Ge5Si3 (Cm), +2% biaxial strain in the (010) plane / HSE06 / minimum optical phonon frequency ω_min at the Γ point (imaginary modes negative) 79.03 1/cm
MgBa₂S₂Br₂ (I4/mmm), (100)-plane biaxial strain: -2% / r2SCAN / minimum optical phonon frequency ω_min at the Γ point (imaginary modes negative) 55.15 1/cm / average electronic part of the relative permittivity 4.023 / isotropically averaged refractive index n(λ → ∞) 2.006
GaAu (Pnma) / r2SCAN / minimum optical phonon frequency ω_min at the Γ point (imaginary modes negative) 40.20 1/cm
β-hafnium nitride bromide / rVV10 / minimum optical phonon frequency ω_min at the Γ point (imaginary modes negative) 77.88 1/cm
ordered CdS₀.₅Te₀.₅ (R-3m) / PET-OMAD-S (machine-learned potential) / minimum optical phonon frequency ω_min at the Γ point (imaginary modes negative) 31.30 1/cm
FePtMnNi5 (P4/mmm) / PBEsol / minimum optical phonon frequency ω_min at the Γ point (imaginary modes negative) 123.9 1/cm
IrKSe₂ (R3m) / PBEsol / minimum optical phonon frequency ω_min at the Γ point (imaginary modes negative) 97.18 1/cm
ZrTiTe4 (C2/m) / r2SCAN+D3(BJ) / minimum optical phonon frequency ω_min at the Γ point (imaginary modes negative) 55.24 1/cm
CdGaSbTe (R3m) / r2SCAN / minimum optical phonon frequency ω_min at the Γ point (imaginary modes negative) 35.69 1/cm / direction-averaged lattice contribution to the thermal conductivity at room temperature 7.550 W m-1 K-1 / lattice thermal conductivity perpendicular to the c axis at room temperature 7.990 W m-1 K-1 / c-axis lattice thermal conductivity at room temperature 6.667 W m-1 K-1 / isotropic average of the lattice thermal conductivity tensor at room temperature in the absence of isotopic disorder 7.719 W m-1 K-1
Al₆P₅As (C222), 3 GPa / r2SCAN / minimum optical phonon frequency ω_min at the Γ point (imaginary modes negative) 117.7 1/cm / direction-averaged lattice contribution to the thermal conductivity at room temperature 52.61 W m-1 K-1 / isotropic average of the lattice thermal conductivity tensor at room temperature in the absence of isotopic disorder 52.61 W m-1 K-1
BaAlAu2Zn (I-4m2) / HSE06 / minimum optical phonon frequency ω_min at the Γ point (imaginary modes negative) 58.36 1/cm
HfZr3Se6Te2 (P3m1), +1.5% biaxial strain in the (0001) plane / r2SCAN+D3(BJ) / minimum optical phonon frequency ω_min at the Γ point (imaginary modes negative) 15.45 1/cm